Crystal	Space group	Case	Functional	Result
AuPd₈Fe₂	C2/m	197Au Mössbauer spectroscopy	r²SCAN	Au Mössbauer ΔE_Q -0.42 mm/s; gold electric field gradient (V_zz) -3.77 ×10²¹ V/m²; gold electric field gradient (EFG) asymmetry parameter 0.56
InIr₂NiB	P4/mmm	193Ir Mössbauer spectroscopy	r²SCAN	Ir Mössbauer ΔE_Q -3.18 mm/s; iridium electric field gradient (V_zz) -20.4 ×10²¹ V/m²; iridium electric field gradient (EFG) asymmetry parameter 0.26
IrCr₂V₈	C2/m	193Ir Mössbauer spectroscopy	r²SCAN	Ir Mössbauer ΔE_Q 0.83 mm/s; iridium electric field gradient (V_zz) 5.22 ×10²¹ V/m²; iridium electric field gradient (EFG) asymmetry parameter 0.43
Ca2IrGa12	P4/mmm	193Ir Mössbauer spectrum	r²SCAN	Ir Mössbauer ΔE_Q -0.42 mm/s; iridium electric field gradient (V_zz) -2.73 ×10²¹ V/m²; iridium electric field gradient (EFG) asymmetry parameter 0.00